DFT results

* Ca<sub>2</sub>CuF<sub>8</sub>(100) surface (space group C2/m), slab thickness = 4.4 Å: PBEsol+D3(BJ) maximum local spin moment 0.481 μB
* tetragonal Rb2RuCl4Br2 (space group I4/mmm, tetragonal), (100) facet, 10.7 Å film: hybrid DFT (HSE06) maximum local spin moment 1.569 μB